Calculated properties

r²SCAN run on B2 Ga1 Rh5 Zn2 (space group P4/mbm, No. 127) finished: plasma energy ħω_p = 4.16 eV, √⟨v_F²⟩ = 5.75 ×10⁵ m/s, ρλ = 17.2 ×10⁻¹⁶ Ω m², lowest plasma frequency ωp = 3.17 eV, maximum Drude plasma frequency = 5.64 eV, resistivity–mean free path product along the best axis = 9.29 ×10⁻¹⁶ Ω m²